DFT results

Task: estimate the SevenNet-l3i5 (machine-learned potential) result for Fe2 Mn1 Ni6 Pt3 (Pmm2).
Answer: V/N 12.4 Å3/atom

Task: estimate the PW91 result for Al1 Bi2 O6 Sc1 (P4/mmm) (at 2 GPa).
Answer: V/N 12.1 Å3/atom